Simulation summary

Zr2Ni6Cu (C2/m, #12), (0 0 1) surface, slab: large | r2SCAN | adsorption energy E_ads of H at the r2SCAN level: -1.03 eV
half-Heusler MgPdSb, (1 1 0) surface | r2SCAN | adsorption energy E_ads of H at the r2SCAN level: -0.15 eV
Li5FePd6 (Immm, #71), (0 0 1) surface | r2SCAN | adsorption energy E_ads of H at the r2SCAN level: -0.65 eV
Ag3Cd (I4/mmm), (112) surface | r2SCAN | adsorption energy E_ads of H at the r2SCAN level: 0.08 eV | adsorption energy E_ads of S at the r2SCAN level: -0.63 eV | hydrogen adsorption energy minus sulfur adsorption energy with the r2SCAN meta-GGA functional: 0.71 eV
Cu3Te2 (P4mm) | r2SCAN (remark: +0.40 eV on another face) | adsorption energy E_ads of H at the r2SCAN level: 0.654 eV
Ti3Zn3N (Fd-3m, #227), (1 1 1) surface | r2SCAN | adsorption energy E_ads of H at the r2SCAN level: -1.27 eV | ΔE_OH* (r2SCAN): -2.713 eV | difference in adsorption energy (H minus OH) at the r2SCAN level: 1.44 eV
SrCu4Si (Cmmm, #65), (1 1 0) surface | r2SCAN | adsorption energy E_ads of H at the r2SCAN level: -0.77 eV | ΔE_NH2* (r2SCAN): -1.01 eV | difference in adsorption energy (H minus NH2) at the r2SCAN level: 0.24 eV
Mn7Fe (Fm-3m), (111) surface | r2SCAN | adsorption energy E_ads of H at the r2SCAN level: -0.85 eV | adsorption energy E_ads of N at the r2SCAN level: -1.12 eV | hydrogen adsorption energy minus nitrogen adsorption energy with the r2SCAN meta-GGA functional: 0.27 eV
Pt3Cu (Cmmm), (110) surface | r2SCAN | adsorption energy E_ads of H at the r2SCAN level: -0.68 eV | adsorption energy E_ads of S at the r2SCAN level: -2.021 eV | hydrogen adsorption energy minus sulfur adsorption energy with the r2SCAN meta-GGA functional: 1.34 eV
Zr6ON2 (Pnnm, #58) | r2SCAN | adsorption energy E_ads of H at the r2SCAN level: -1.434 eV
Ti6PdGaN2 (Fm-3m, #225), (1 0 0) surface | r2SCAN | adsorption energy E_ads of H at the r2SCAN level: -0.97 eV | ΔE_OH* (r2SCAN): -2.465 eV | difference in adsorption energy (H minus OH) at the r2SCAN level: 1.49 eV
Pr2Rh3Si (R-3m, #166) | r2SCAN | adsorption energy E_ads of H at the r2SCAN level: -0.96 eV | adsorption energy E_ads of S at the r2SCAN level: -3.178 eV | hydrogen adsorption energy minus sulfur adsorption energy with the r2SCAN meta-GGA functional: 2.22 eV
TiAuAl2 (P4/mmm, #123), (1 1 1) surface | r2SCAN | adsorption energy E_ads of H at the r2SCAN level: -0.55 eV | ΔE_OH* (r2SCAN): -1.716 eV | difference in adsorption energy (H minus OH) at the r2SCAN level: 1.17 eV
Ti13Pb3 (Pmm2, #25), (0 0 1) surface | r2SCAN | adsorption energy E_ads of H at the r2SCAN level: -1.24 eV
Zr3Si (P42/n, #86), (1 1 0) surface, slab: large | r2SCAN | adsorption energy E_ads of H at the r2SCAN level: -1.16 eV
TaNb8 (I4/mmm, #139), (1 1 0) surface | r2SCAN | adsorption energy E_ads of H at the r2SCAN level: -1.00 eV | adsorption energy E_ads of Cl at the r2SCAN level: -2.67 eV | hydrogen adsorption energy minus chlorine adsorption energy with the r2SCAN meta-GGA functional: 1.67 eV
Zr4Re3 (P6/mmm, #191), (0001) surface | r2SCAN | adsorption energy E_ads of H at the r2SCAN level: -0.93 eV
perovskite strontium ferrate(IV), (1 1 0) surface | r2SCAN | adsorption energy E_ads of H at the r2SCAN level: -1.81 eV | ΔE_CH3* (r2SCAN): -0.57 eV | difference in adsorption energy (H minus CH3) at the r2SCAN level: -1.24 eV
Zr3GeSi (Cmmm, #65), (1 3 1) surface | r2SCAN | adsorption energy E_ads of H at the r2SCAN level: -1.33 eV
YNiGe2 (Cmcm, #63), (1 1 0) surface, slab: large | r2SCAN | adsorption energy E_ads of H at the r2SCAN level: -0.374 eV
MnAl2 (Immm, #71), (1 0 0) surface | r2SCAN | adsorption energy E_ads of H at the r2SCAN level: -0.083 eV | ΔE_CO* (r2SCAN): -0.70 eV | difference in adsorption energy (H minus CO) at the r2SCAN level: 0.62 eV
MnP-type palladium monogermanide, (0 1 1) surface | r2SCAN | adsorption energy E_ads of H at the r2SCAN level: -0.164 eV | ΔE_CO* (r2SCAN): -0.56 eV | difference in adsorption energy (H minus CO) at the r2SCAN level: 0.39 eV
Ti8N5 (P-4m2, #115) | r2SCAN | adsorption energy E_ads of H at the r2SCAN level: -0.871 eV
Co2GaGe2 (P-3m1) | r2SCAN (remark: −0.27 eV on another face) | adsorption energy E_ads of H at the r2SCAN level: 0.002 eV